{"formula": "AlRu", "sg": "Pm-3m", "case": "Hf randomly substituted for Al, 11.8 per 100 lattice sites, or 24% of the Al sites, atoms at rest, averaged over directions", "xc": "LDA + Kubo-Greenwood on PBEsol geometries", "ρ_res [uOhm cm]": 42.2, "ρ_res/c (c = defect concentration) [μΩ cm per % of sites]": 3.6}
{"formula": "Ir", "sg": "Fm-3m", "case": "W randomly substituted for Ir, 2.9 per 100 lattice sites, atoms at rest, averaged over directions", "xc": "r2SCAN + Kubo-Greenwood on PBEsol geometries", "remark": "spin-orbit coupling, which is left out, would probably raise it", "ρ_res [uOhm cm]": 6.3, "ρ_res/c (c = defect concentration) [μΩ cm per % of sites]": 2.2}
{"formula": "Cu", "sg": "Fm-3m", "case": "Co randomly substituted for Cu, 2.9 per 100 lattice sites, begun with parallel moments, atoms at rest, averaged over directions, two spin channels in parallel", "xc": "LDA + Kubo-Greenwood on PBEsol geometries", "remark": "spin mixing could raise it severalfold; functionals differ widely on it; a cell was relaxed with other moments than it ended with", "ρ_res [uOhm cm]": 5.1, "ρ_res/c (c = defect concentration) [μΩ cm per % of sites]": 1.8}